Formula, System, Theory, Remark, Lower limit of log10 of the uptake-rate ratio Pt(111)/HfO2 at 150 °C, Lower limit of log10 of the uptake-rate ratio Pt(111)/HfO2 at 250 °C, Lower limit of log10 of the uptake-rate ratio Pt(111)/HfO2 at 350 °C, "Upper bound on log10 of the uptake-rate ratio, Pt(111) to HfO2, at 150 °C", "Upper bound on log10 of the uptake-rate ratio, Pt(111) to HfO2, at 250 °C", "Upper bound on log10 of the uptake-rate ratio, Pt(111) to HfO2, at 350 °C"
bare Pt(111) surface relative to amorphous HfO2 with 6.7 OH nm⁻², "initial uptake of tetrakis(dimethylamido)hafnium after the inhibitor acetylacetone (enol) (100 Pa; a layer with a one-molecule gap in each cell wherever it stays), at 10 Pa precursor", transition-state theory on r²SCAN+rVV10 (no better than guessing on published processes), "this method missed its lab check on sticking probabilities; first steps on ideal surfaces, not a film's selectivity; one patch of a glass that a learned potential made; the limits are for a further step that takes 1 s or no time; this approach missed its lab check on selectivity; uptake on HfO2 is rough; uptake on Pt(111) may be too high", 7.3, 7.0, 6.0, 18.0, 16.3, 13.8